According to r2SCAN-D4//ωB97X-D3(BJ), gas-phase negative ion formation via e⁻ + Ge(O)H → GeO + H⁻ (remark: not checked against measurements) has a thermochemical threshold Eth(0 K) of 0.18 eV.
At the LAK on r2SCAN geometries level, an In atom (neighbours O at 2.10, 2.10, 2.27 and 2.32 Å; nearest metal Zn at 2.84 Å; 1.92 Å from the defect) with the most spin in its sphere at an O vacancy (charge +1; the missing O was bonded to 1 In and 3 Zn; nearest metals Zn at 1.9 Å, In at 1.9 Å, Zn at 2.3 Å, Zn at 2.5 Å and Zn at 3.5 Å) in amorphous In-Ga-Zn oxide (In:Ga:Zn = 1:1:2) (remark: a learned potential made the glass; this form is never the stable one in HSE06) shows an atomic s spin population ρs in the PAW sphere of 0.114 electrons, a p-electron spin moment of the atom within its PAW sphere of 0.083 electrons and a spin-up minus spin-down d occupation in the atom's PAW sphere of 0.004 electrons.
According to HSE06 on r2SCAN+rVV10 geometries, the polar Pca2₁ phase of ZrO₂ with 6.25 cat.% Ti (epitaxially strained to the (111) plane of the polar phase at 0% biaxial strain, in its own lowest-energy orientation, single Zr₃₀Ti₂O₆₄ SQS) (remark: not checked against measurements) has a relative energy with respect to the ferroelectric Pca2_1 film of 0.0 meV per formula unit.
According to r2SCAN meta-GGA, a Ga_Mo center in tetragonal MoSi₂ (space group I4/mmm) (remark: not checked against measurements; may not be converged with the cell's size) has a relative formation energy of Ga (most stable site = 0) under extreme Mo-rich conditions, at which a native defect forms at no energy cost of 7.96 eV, a relative formation energy of Ga (most stable site = 0) under extreme Si-rich conditions, at which a native defect forms at no energy cost of 0.00 eV and an E_f − E_f,min for Ga sites at mid-range chemical potentials of 3.53 eV.